DFT results

[r²SCAN+rVV10//rev-vdW-DF2] the reaction Co(tmeda)Cl2* → Co(CH3N(CH2)CH2CH2N(CH3)CH3)Cl2* + H* on Co/Si-terminated CoSi(100) precovered with 3.8 I per nm², 1.56 nm² cell, tmeda: tetramethylethylenediamine (remark: the same calculation in rev-vdW-DF2 missed its lab check on clean surfaces' barriers; the energy of spin polarization is rev-vdW-DF2's; the search may have missed a lower arrangement of the layer; the slab's lower magnetic state isn't used; may be off by tenths of an eV, from the treatment of spin): forward barrier Ea,fwd, referenced to the adsorbed reactant = 1.36 eV
[r²SCAN+rVV10//rev-vdW-DF2] reaction Rh(acac)(cod)* → Rh(cod)* + acac* on Rh(211) precovered with 5.6 CH3 per nm², 1.78 nm² cell, acac: acetylacetonate, cod: 1,5-cyclooctadiene (remark: the same calculation in rev-vdW-DF2 missed its lab check on clean surfaces' barriers; the barrier may be too high, as the path starts above the reactants' lowest state; DFT didn't follow the whole path; the slab's lower magnetic state isn't used): forward barrier Ea,fwd, referenced to the adsorbed reactant = 0.47 eV, saddle-point energy with respect to the gaseous reactant = -1.16 eV
[r²SCAN+rVV10//rev-vdW-DF2] the reaction CH3CH(CH3)OH* → CH3CH(CH2)OH* + H* on Ru(0001) precovered with 2.5 acac per nm², 1.59 nm² cell, acac: acetylacetonate (remark: the same calculation in rev-vdW-DF2 missed its lab check on clean surfaces' barriers): forward barrier Ea,fwd, referenced to the adsorbed reactant = 0.80 eV
[optB88-vdW//rev-vdW-DF2] surface reaction MoO2F2_ads → MoO2F_ads + F_ads on Mo(110) with 14.3 × 10¹⁴ cm⁻² of preadsorbed Al, surface cell area 1.12 nm² (remark: the same calculation in rev-vdW-DF2 missed its lab check on clean surfaces' barriers; an adsorbed state may be short-lived; it may split as it lands): forward barrier Ea,fwd, referenced to the adsorbed reactant = 0.01 eV
[optB88-vdW//rev-vdW-DF2] dissociation of adsorbed Ir(CH2CHCH2)(CO)3 into adsorbed Ir(CH2CHCH)(CO)3 and H on CO-precovered Ir(211) (7.7 CO per nm²), surface cell area 1.82 nm² (remark: the same calculation in rev-vdW-DF2 missed its lab check on clean surfaces' barriers; an adsorbed state may be short-lived; it may split as it lands; only an estimate, as no saddle converged): forward barrier Ea,fwd, referenced to the adsorbed reactant = 1.06 eV
[rev-vdW-DF2] the reaction CH2CH* → CH2C* + H* on Al/Ru-terminated RuAl(110) (remark: this method missed its lab check): forward barrier Ea,fwd, referenced to the adsorbed reactant = 0.37 eV
[rev-vdW-DF2] the reaction Cu(dmap)2* → Cu(CH3N(CH2)CH2CH(CH3)O)(dmap)* + H* on Al/Cu-terminated θ-CuAl2(101), dmap: 1-dimethylamino-2-propoxide (remark: this method missed its lab check; a bond is so stretched that an adsorbate may be little more than its pieces; it probably has a faster way to split): forward barrier Ea,fwd, referenced to the adsorbed reactant = 2.02 eV
[r²SCAN+rVV10//rev-vdW-DF2] reaction Co(Me-amd)2* → Co(CH3NC(CH2)NCH3)(Me-amd)* + H* on Si-terminated CoSi2(111) precovered with 6.1 I per nm², 1.49 nm² cell, Me-amd: N,N'-dimethylacetamidinate (remark: the same calculation in rev-vdW-DF2 missed its lab check on clean surfaces' barriers; an adsorbed state may be short-lived; the surface itself rearranges; the search may have missed a lower arrangement of the layer; may be bound too weakly, as this method favours another spin): forward barrier Ea,fwd, referenced to the adsorbed reactant = 2.14 eV
[rev-vdW-DF2] the reaction Al(C2H5)3* → Al(C2H5)2* + C2H5* on Al/Ni-terminated NiAl(110) precovered with 0.6 iPr-amd per nm², 1.64 nm² cell, iPr-amd: N,N'-diisopropylacetamidinate (remark: this method missed its lab check on clean surfaces' barriers): forward barrier Ea,fwd, referenced to the adsorbed reactant = 0.30 eV, saddle-point energy with respect to the gaseous reactant = -1.02 eV